Ti4CrPd3 (space group P4/mmm, No. 123) was studied in r2SCAN, where its nearest neighbours (Ti–Cr) equals 2.60 Å and its nearest neighbours (Ti–Pd) equals 2.73 Å.

Mn3Au5 (space group C2/m, No. 12) was studied in r2SCAN, where its states at Fermi level with spin-orbit coupling equals 0.33 per eV per atom.

Within r²SCAN+rVV10, BiIrI6 (space group C2, No. 5) is found to have a band centre from the valence band top (filled shells, I 5p) of -2.31 eV.

BaHfS3 (space group Pnma, No. 62) was studied in r2SCAN, where its mean Bader charge (Ba) equals 1.50 e, its mean Bader charge (Hf) equals 2.26 e and its mean Bader charge (S) equals -1.25 e.

TiRh4Zn3 (space group P4/mmm, No. 123) was studied in r2SCAN, where its permittivity at 633 nm (ε1) equals 7.2 and its permittivity at 633 nm (ε2) equals 25.

Within r2SCAN, PdPt2Te2 (space group P-1) is found to have a states at the Fermi level of 0.39 per eV per atom.

CaAgHgCl5 (space group C2/c, No. 15) was studied in r²SCAN+rVV10, where its field gradient Vzz (Ag) equals 11.9 ×10²¹ V/m², its field gradient's asymmetry (Ag) equals 0.71, its field gradient Vzz (Ca) equals -1.13 ×10²¹ V/m², its field gradient's asymmetry (Ca) equals 0.68, its quadrupole coupling size (Ca) equals 1.11 MHz and its highest NQR line (Ca) equals 0.227 MHz.

Within r²SCAN+rVV10, ZnIn2SeS3 (space group P1, No. 1) is found to have a bulk modulus of 41 GPa.

Within r2SCAN, ordered Sr0.75Ca0.25F2 (space group I4/mmm, No. 139) is found to have a field gradient Vzz (Ca) of 0.00 ×10²¹ V/m², a field gradient Vzz (F) of 0.86 ×10²¹ V/m² and a field gradient's asymmetry (F) of 0.20.

Within r2SCAN, V4ZnAlN2 (space group P-6m2) is found to have a shear modulus of 126 GPa, a Young's modulus of 303 GPa, a Poisson ratio of 0.21, a density of 5.78 g/cm³, a hydrostatic bulk modulus of 172 GPa and a universal anisotropy index of 0.06.

Within HSE06, CsKNaSb (space group P-3m1, No. 164) is found to have a calculated least direct gap of 1.04 eV, a calculated band gap with spin-orbit coupling of 0.86 eV and a calculated least direct gap with spin-orbit coupling of 0.86 eV.

Zn3FeCr8S16 (space group R3m) was studied in r2SCAN, where its log moment slope with log volume equals 0.40 and its hydrostatic bulk modulus equals 94.4 GPa.

La3CuAl3Sn2 (space group P-62m, No. 189) was studied in r2SCAN, where its resistivity times mean free path along worst axis equals 31.5 ×10⁻¹⁶ Ω m².

Within r²SCAN+rVV10, C22H26CdN4O6 (space group C2, No. 5) is found to have a volume of 9.1 Å³ per atom.

Within r²SCAN+rVV10, B1 ThSe is found to have a mean Bader charge (Th) of 1.68 e and a mean Bader charge (Se) of -1.68 e.

Sc4CoAu3 (space group P4/mmm) was studied in r2SCAN, where its unscreened plasma energy of free electrons equals 5.09 eV, its least unscreened plasma energy over polarisations equals 4.02 eV, its lowest plasmon equals 12.37 eV, its plasmonic quality −ε1/ε2 at 633 nm equals 0.09, its sunlight absorbed by an opaque piece equals 44 % and its daylight through a 10 nm film equals 47 %.